crystal & case & theory & remark & result \\
\hline
a-Si₃N₄ surface bearing 4.3 NH₂ groups and 4.3 NH groups per nm² & reaction N-H* + PH2(tBu) → N-PH2* + isobutane (PH2(tBu) = (tert-butyl)phosphine), 1.16 nm² surface unit cell & r2SCAN+rVV10 & one patch of a glass that a learned potential made; the slab has a lower form & q_Bader of the reacting N atom at the transition state -1.66 e; q_Bader of the reacting H atom at the transition state 0.46 e; q_Bader of the reacting P atom at the transition state 1.55 e; q_Bader of the reacting C atom at the transition state -0.18 e \\
Ga on Ti's site in amorphous Ti42C17N41 & mean over sites & RPBE on r2SCAN geometries & not checked against measurements; a learned potential made the glass; some hops differ from the host atom's; sites were chosen for an easy hop of the host's atom & solute–vacancy binding energy for an adjacent Ti vacancy (positive = attraction) 0.43 eV \\
Ni6 cluster on Cu(100) & most stable structure located, not reacted with the substrate & r2SCAN+rVV10 & this method missed its lab check; a larger cell may hold a lower, longer shape & E_4 + E_2 − E_N (adsorbed clusters, N the total number of atoms) 0.95 eV \\
am-InGaZnO₄ & Zn atom (bonded to 4 O; to 5 O without the defect; 2.38 Å from the defect) at an O vacancy holding one H (charge -1; as H on metal; the missing O was bonded to 2 In and 1 Zn; nearest metals In at 2.0 Å, In at 2.1 Å, Zn at 2.4 Å, Ga at 2.8 Å and Ga at 2.9 Å) & HSE06 on r2SCAN geometries & such values missed their lab check; a learned potential made the glass; metals trap two of the electrons, and in HSE06 such forms are almost never as stable as charge +1 & zinc-67 quadrupolar coupling C_Q 37.1 MHz \\
amorphous SiO₂ with 4.1 OH per nm² plus the O-MoO₂Br* groups left by O-H* + MoO₂Br₂ → O-MoO₂Br* + HBr & reaction MoO2Br* + H2 → MoHOBr(OH)*, 1.45 nm² surface unit cell & optB88-vdW//r2SCAN+rVV10 & not checked against measurements; one patch of a glass that a learned potential made; the slab has a lower form & reaction energy to the adsorbed products, relative to the separated reactants 0.11 eV \\
reaction Al(dmap)(CH3)* → Al(dmap)* + CH3* on Al/Ni-terminated NiAl(110) & dmap: 1-dimethylamino-2-propoxide & harmonic transition-state theory on optB88-vdW//rev-vdW-DF2 & the same calculation in rev-vdW-DF2 missed its lab check on barriers & log₁₀ of the forward rate constant k_f (s⁻¹) at 200 °C 1.0; log₁₀ of the forward rate constant k_f (s⁻¹) at 300 °C 3.1; log₁₀ of the forward rate constant k_f (s⁻¹) at 400 °C 4.6; lg(k_rev/s⁻¹) at 300 °C, site-normalised, unit coverages 10.9 \\
vacancy of S beside a vacancy of S across the layer in free-standing monolayer SnS (puckered) & - & rev-vdW-DF2 & an unsure charge correction; such values missed their lab check & (+1/+2) CTL above the VBM 0.31 eV; (+1/+2) CTL below the CBM 1.20 eV; ε(+2/+1) vs. vacuum -4.49 eV; (-2/-1) CTL above the VBM 1.36 eV; (-2/-1) CTL below the CBM 0.15 eV; ε(-1/-2) vs. vacuum -3.43 eV \\
Al-site Cl at the symmetric tilt grain boundary with (101) boundary plane and [010] tilt axis in θ-CuAl₂ & Γ = 1/0.92 atoms/nm² & PBEsol & not checked against measurements; a lower structure of the clean boundary exists & Rice-Wang ΔW_sep per solute, no solute migration to a better surface site after cleavage (< 0 embrittling) -1.09 eV \\
YAG (Y₃Al₅O₁₂) & Hf replacing Al (Hf_Al), at the 16a Wyckoff position with 6 O nearest neighbours, average distance 1.92 Å & DD-RSH-CAM & this charge state isn't settled & minimum Hf–O interatomic distance in charge state +1 2.05 Å; Hf displacement from the ideal lattice site, charge state +1 0.00 Å; minimum Hf–O interatomic distance in charge state -1 2.02 Å; Hf displacement from the ideal lattice site, charge state -1 0.19 Å \\
amorphous In-Ga oxide (In:Ga = 3:1) & O atom (of those within 4 Å) whose 1s level changes most at interstitial H (charge -1) & r²SCAN & such values missed their lab check; a learned potential made the glass; some sites aren't minima in HSE06; some sites include a lasting rearrangement of the glass; most sites probably have a lower form & size of the quadrupole coupling C_Q of ¹⁷O (mean over the 4 sites where it's bonded to 4 In) 2.70 MHz \\
N vacancy in a stack of amorphous HfO2 and amorphous SiO2 between TiN(001) electrodes with 1.7 more O per nm² & 4.2 Å inside the electrode from interface 1 (with the amorphous HfO2), at a site bonded to 6 Ti, 8.6×10¹³ per cm² & PBEsol & one site in one model; not checked against measurements & E^f at E_F of the metal electrode, vs. N₂ molecules 2.69 eV \\
(N₂)_i in amorphous In–Ga–Zn–O (In:Ga:Zn = 1:4:1) & site next to a void, relaxing at q = 0 to an N₂ molecule with no N–metal bonds, Fermi level at the CBM, referenced to gas-phase N₂ & r²SCAN & a learned potential made the glass; not checked against measurements; without dispersion; one site in one model & energy of formation for charge state 0 0.75 eV \\
two-atom system of uncharged Li and Be in free space & lowest-lying state found, unrestricted orbitals & scalar-relativistic MP2 & unlike r2SCAN's & number of excess majority-spin electrons at a distance of 0.25 Å 1 \\
the gas-phase reaction Mo(CH2CHCH2)4 → Mo(CH2CHCH2)3 + CH2CHCH2 & - & a collision-limit estimate on r2SCAN-D4//PBE0-D3(BJ) with Lindemann falloff & not checked against measurements & decadic logarithm of the maximum rate coefficient in s⁻¹ at 300 °C in 100 Pa of N₂ 5.7 \\
a-Al₂O₃ slab with 7.2 surface OH per nm² & reaction Mo(CO)6 → Mo(CO)5* + CO at a full inhibitor layer of ethanol (bound by EtOH + OH* → C2H5O* + H2O; 5.4 per nm²), less one molecule per cell,, 1.11 nm² surface unit cell & optB88-vdW//r2SCAN+rVV10 & not checked against measurements; an unconfirmed saddle; one patch of a glass that a learned potential made; the slab has a lower form & transition-state energy referenced to the reactants at infinite separation 2.18 eV; activation barrier relative to the adsorbed state 3.12 eV \\
Al2O3 on As-terminated In0.5Ga0.5As(001) & Al atom (bonded to 3 O at 1.78 to 1.91 Å and 1 As at 2.34 Å; 0.6 Å into the amorphous Al2O3 from the interface) in a stack & r2SCAN ΔSCF on HSE06 geometries & atoms' shifts narrowly missed their lab check; one small model of the interface; the alloy is an ordered stand-in; the frozen core made Al's shifts 12% off in test molecules & Al 2p XPS peak shift towards higher binding energy from the average position inside the amorphous Al₂O₃ -1.00 eV \\